DFT results

| formula | space group | case | method | input bandgap (HSE06+SOC) [eV] |
|---|---|---|---|---|
| BeLi6O4 | Cmcm, No. 63 | temperature: 300, bands: hse06, carriers: holes, doping: 19 | r²SCAN's bands fitted to HSE06's (with spin-orbit coupling) | 7.06 |
| HSeY | P-6m2, No. 187 | - | r²SCAN's bands fitted to HSE06's (with spin-orbit coupling) | 2.27 |
| BiBr6Sc | R3, No. 146 | temperature: 300, bands: hse06, carriers: holes, doping: 19 | r²SCAN's bands fitted to HSE06's (with spin-orbit coupling) | 3.18 |
| PdPt2S6 | P21/c, No. 14 | temperature: 300, bands: hse06, carriers: holes, doping: 19 | r²SCAN's bands fitted to HSE06's (with spin-orbit coupling) | 2.23 |
| TeO3 | R-3c | temperature: 300, bands: hse06, carriers: holes, doping: 19 | r²SCAN's bands fitted to HSE06's (with spin-orbit coupling) | 2.94 |
| Mg2GeO4 (magnesium orthogermanate) | Imma, No. 74 | temperature: 300, bands: hse06, carriers: electrons, doping: 19 | r²SCAN's bands fitted to HSE06's (with spin-orbit coupling) | 4.97 |
| CuIn2LiS4 | I-4, No. 82 | - | r²SCAN's bands fitted to HSE06's (with spin-orbit coupling) | 2.06 |
| Cl2NbS2 | C2/m, No. 12 | temperature: 300, bands: hse06, carriers: electrons, doping: 19 | r²SCAN's bands fitted to HSE06's (with spin-orbit coupling) | 2.31 |